Calculated properties

Calculations on the (11-20) surface of NaLi2LaP2 (space group P-3m1) (10.7 Å film) with HSE06 yield an ionisation energy of 4.10 eV.
Calculations on the (010) surface of La3NPSb (space group P21/m) (12.9 Å film) with HSE06 yield an ionisation energy of 3.20 eV.